Computed values

compound, symmetry, theory, volume per atom [Å^3/atom]
NaP3O8, C2/m, HSE06, 11